Simulation summary

In₃Al₃P₂As₄ (C222) by r2SCAN meta-GGA -> mean electron effective mass 0.10 electron masses
NiZn, (110) slab, slab thickness of about 8 Å by GGA-PBE -> density of states within about 0.2 eV of the Fermi level 0.473 states/eV per atom
TaCu(112̄0) slab (R3̄m), 7.0 Å thick film by WC (remark: doubtful: it includes the strain energy of another functional's geometry) -> surface energy 2.40 J/m²
TiNbO4 (I-4m2) by GGA-PBE -> computed band gap 0.00 eV